Simulation summary

At the r2SCAN level, HfOS (P213) shows a first-neighbor distance r(Hf–O) of 2.08 Å and a first-neighbor distance r(Hf–S) of 2.57 Å.
According to r2SCAN+rVV10, trigonal In3FrBr8 (P-3m1) has a first-neighbor distance r(In–Br) of 2.50 Å and a first-neighbor distance r(Fr–Br) of 3.72 Å.
At the r2SCAN level, rhombohedral DyNaSeS (R3m) shows a first-neighbor distance r(Dy–S) of 2.76 Å, a first-neighbor distance r(Dy–Se) of 2.85 Å and a first-neighbor distance r(Na–S) of 2.95 Å.
At the r2SCAN level, tetragonal Ga12InMg3 (P4/mmm) shows a shortest Ga–Ga distance of 2.93 Å, a first-neighbor distance r(In–Ga) of 2.93 Å and a first-neighbor distance r(Mg–Ga) of 2.93 Å.
According to r2SCAN+rVV10, trigonal La3TeI7 (P3m1) has a first-neighbor distance r(La–Te) of 3.11 Å and a first-neighbor distance r(La–I) of 3.18 Å.
At the r2SCAN level, tetragonal PdRh9Cr2 (P4/mmm) shows a first-neighbor distance r(Cr–Rh) of 2.64 Å, a shortest Rh–Rh distance of 2.66 Å and a first-neighbor distance r(Rh–Pd) of 2.68 Å.
At the r2SCAN level, tetragonal Au2Pt5Hf (I4/mmm) shows a first-neighbor distance r(Hf–Pt) of 2.79 Å, a shortest Pt–Pt distance of 2.79 Å and a first-neighbor distance r(Pt–Au) of 2.84 Å.
According to r2SCAN+U, cubic ScFeCa3Si3O12 (Ia-3) has a first-neighbor distance r(Si–O) of 1.64 Å, a first-neighbor distance r(Fe–O) of 2.04 Å, a first-neighbor distance r(Sc–O) of 2.08 Å and a first-neighbor distance r(Ca–O) of 2.37 Å.